Calculated properties

LAK on r2SCAN geometries run on Pmc21 MgZnO₂ doped with 2.6×10^21 cm^-3 W on Mg sites (12.5% substitution), ordered alloy, periodic array of neutral dopants, at the undoped r2SCAN lattice, no spin-orbit coupling (remark: not checked against measurements; the host is distorted throughout the cell) finished: mean energy of the majority-spin W d level in the conduction band (above the valence band edge) = 5.03 eV, bottom of the majority-spin W d level in the conduction band (above the valence band edge) = 4.54 eV, top of the majority-spin W d level in the conduction band (above the valence band edge) = 6.34 eV, filling of the majority-spin W d level in the conduction band = 0.0 %, share on W of the majority-spin W d level in the conduction band = 53 %